Ga₂Al₃N₄P (R3m), As-on-N substitution (site 3 of 4), 1 in 12
functional: PET-OMAD-S (machine-learned potential)
substitution energy: 2.63 eV